Computed values

Formula	System	Method	Remark	Germanium 2p core-electron binding energy relative to its average inside the Ge with the defect absent [eV]
GeO₂-on-germanium system with (001) substrate orientation	Ge atom (bonded to 2 O at 1.75 to 2.04 Å and 2 Ge at 2.43 to 2.45 Å; 2.5 Å from the defect's centre; 1.0 Å into the Ge from the interface) at interstitial H (charge +1; 0.1 Å into the amorphous GeO2 from the interface) in a stack	HSE06 ΔSCF	atoms' shifts narrowly missed their lab check; one small model of the interface	1.63